Compound & Space group & System & Theory & Remark & Oxygen-17 hyperfine interaction tensor eigenvalue closest to zero [MHz] & ¹⁷O principal hyperfine coupling constant (middle by magnitude) [MHz] & Principal component of A(¹⁷O) with the largest absolute value [MHz] & Core spin-polarisation contribution to A$_{iso}$(¹⁷O) [MHz] \\
\hline
ferroelectric orthorhombic hafnium oxide & - & Ta$_\text{Hf}$ center, charge 0, spin 1/2, about C1 symmetry, nucleus: O with 3 Hf at 2.03 to 2.14 Å, 3.47 Å from the atom with the most spin & HSE06 & the electron may be partly the host's own & -5.08 & -5.11 & -7.94 & 0.51 \\
baddeleyite (zirconia) & - & C$_\text{O}$–Hf$_\text{Zr}$ complex, charge +3, spin 1/2, on the O site with 3 Zr at a mean 2.09 Å, about C1 symmetry, nucleus: O with 4 Zr at 2.10 to 2.32 Å, 4.22 Å from the atom with the most spin & HSE06 & - & -4.85 & -4.93 & -11.4 & 1.58 \\
HfZrO$_4$ (HZO) & No. 7 & Ti$_\text{Hf}$–Y$_\text{Zr}$ complex, polar orthorhombic phase, Hf and Zr in alternate (001) planes, charge 0, spin 1/2, about C1 symmetry, nucleus: O with 2 Hf at 2.07 to 2.12 Å, 1 Zr at 2.21 Å and 1 Y at 3.02 Å, 2.78 Å from the atom with the most spin & HSE06 & a lower, rearranged state exists & -0.13 & -0.29 & -13.8 & 3.73 \\
α-Al2O3 & R-3c & Re on Al's site, charge +1, spin 3/2, about C3 symmetry, nucleus: O with 3 Al at 1.86 to 2.01 Å and 1 Re at 1.98 Å, 1.98 Å from the atom with the most spin, mean of 3 alike & HSE06 & - & -3.60 & 4.87 & -6.41 & 3.59 \\